First-principles data

* Mo4AlS8 (space group I-4m2): r²SCAN lattice constant a 6.931 Å, lattice constant c 9.749 Å, density 4.731 g/cm³, mean distance to the nearest neighbour 2.305 Å, shortest distance between two atoms 2.271 Å
* In5Ga2AsSb6 (space group Cm, #8), substitutional Ge impurity at the Ga site (next to 1 As and 3 Sb), substitution level 1/6: r²SCAN lattice constant a 7.840 Å, lattice constant b 4.528 Å, lattice constant c 25.86 Å, mean distance from the doped site to its 4 nearest neighbours 2.701 Å, change in volume per atom 0.541 %
* cubic MgTi2O4, substitutional Mn impurity at the Ti site, doped with 6.25% manganese: r²SCAN (remark: doubtful) lattice constant a 8.497 Å, mean distance from the doped site to its 6 nearest neighbours 2.147 Å, change in volume per atom 0.518 %
* Ag2ZnSnS4 (space group I-42m, #121), substitutional Ru impurity at the Ag site, substitution level 1/10: r²SCAN lattice constant a 5.490 Å, lattice constant c 12.09 Å, mean distance from the doped site to its 4 nearest neighbours 2.393 Å, change in volume per atom -0.615 %
* TiPd4 (space group I4/m, #87): r²SCAN lattice constant a 6.226 Å, lattice constant c 3.845 Å, density 10.55 g/cm³, mean distance to the nearest neighbour 2.736 Å, shortest distance between two atoms 2.736 Å
* Zr4Co7Ge6 (space group Im-3m, #229): r²SCAN lattice constant a 7.826 Å
* MgAg2Cu, (110) film, about 11 Å thick: GGA-PBEsol lattice constant a 4.448 Å, lattice constant b 6.291 Å, mean distance to the nearest neighbour 2.682 Å, height between the outermost atoms 9.227 Å
* YAg2Al2 (space group Cmme, #67), substitutional Cd impurity at the Al site (5-fold site), substitution level 1/12: r²SCAN lattice constant a 6.021 Å, lattice constant b 6.059 Å, lattice constant c 10.98 Å, mean distance from the doped site to its 5 nearest neighbours 2.722 Å, change in volume per atom 1.350 %
* MgHf2Ga9 (space group P4/mmm, #123), substitutional Zr impurity at the Hf site, substitution level 1/8: r²SCAN lattice constant a 4.061 Å, lattice constant c 12.43 Å, mean distance from the doped site to its 12 nearest neighbours 2.904 Å, change in volume per atom 0.155 %
* TeO2 (space group Ima2): HSE lattice constant a 6.890 Å, lattice constant b 13.20 Å, lattice constant c 4.580 Å, density 5.090 g/cm³, mean distance to the nearest neighbour 1.869 Å, shortest distance between two atoms 1.848 Å; vs experiment: TeO2 (P41212): density 6.02 g/cm³ (298 K)
* Mg5ZnO6 (space group R32, #155), substitutional H impurity at the O site (site 1 of 3), substitution level 1/24: r²SCAN lattice constant a 6.063 Å, lattice constant c 12.67 Å, mean distance from the doped site to its 5 nearest neighbours 2.174 Å, change in volume per atom 1.460 %
* Mn4Fe2GeSi (space group P-4m2, #115), substitutional As impurity at the Ge site, substitution level 1/4: GGA-PBEsol (remark: doubtful) lattice constant a 3.944 Å, lattice constant c 5.587 Å, mean distance from the doped site to its 8 nearest neighbours 2.413 Å, change in volume per atom -0.077 %
* Ga3AlSe3S (space group P6_3mc, #186): r²SCAN+D3(BJ) lattice constant a 3.707 Å, lattice constant c 32.01 Å
* Co3Ni2Cu2 (space group R3m, #160), substitutional Ir impurity at the Co site (next to 9 Co and 3 Ni), doped with 8.33% iridium: r²SCAN lattice constant a 2.492 Å, lattice constant c 43.22 Å, mean distance from the doped site to its 12 nearest neighbours 2.504 Å, change in volume per atom 1.761 %
* Ruddlesden-Popper Sr3Fe2O6: r²SCAN (remark: not the ground state) lattice constant a 3.893 Å, lattice constant c 19.96 Å, density 5.166 g/cm³, mean distance to the nearest neighbour 2.090 Å, shortest distance between two atoms 1.894 Å
* ordered In0.5Al0.5P (space group Aem2, #39): r²SCAN lattice constant a 8.052 Å, lattice constant b 8.041 Å, lattice constant c 11.34 Å
* wolframite-type MgWO4 (space group P2/c), Co substituting for W, 25% Co: HSE lattice constant a 4.648 Å, lattice constant b 5.627 Å, lattice constant c 4.923 Å, mean distance from the doped site to its 6 nearest neighbours 1.845 Å, change in volume per atom -1.810 %
* ZnInGaSe2Te2 (space group C2, #5): HSE lattice constant a 8.324 Å, lattice constant b 11.46 Å, lattice constant c 6.013 Å, density 5.313 g/cm³, mean distance to the nearest neighbour 2.525 Å, mean distance from Zn to its 4 nearest neighbours 2.583 Å
* ordered Si0.5Sn0.5 (space group Pm, #6), substitutional Bi impurity at the Sn site (site 3 of 6), substitution level 1/12: r²SCAN lattice constant a 7.388 Å, lattice constant b 4.254 Å, lattice constant c 10.45 Å, mean distance from the doped site to its 4 nearest neighbours 2.822 Å, change in volume per atom 1.081 %
* La3Y12Sc (space group P4/mmm, #123): r²SCAN lattice constant a 5.121 Å, lattice constant c 20.46 Å
* rhombohedral LaAlO3 (space group R-3c), Hf substituting for Al, 1 in 8: r²SCAN lattice constant a 5.432 Å, lattice constant c 13.27 Å, mean distance from the doped site to its 6 nearest neighbours 2.025 Å, change in volume per atom 3.625 %
* HfRhNiZn (space group I-4m2, #119): r²SCAN lattice constant a 4.059 Å, lattice constant c 6.997 Å
* MgLa2MnO6 (space group R-3, #148): HSE lattice constant a 5.502 Å, lattice constant c 13.23 Å, density 6.505 g/cm³, mean distance to the nearest neighbour 2.008 Å, shortest distance between two atoms 1.886 Å
* ordered Hg0.4Zn0.6S (space group Cm, #8): r²SCAN lattice constant a 13.08 Å, lattice constant b 3.930 Å, lattice constant c 9.737 Å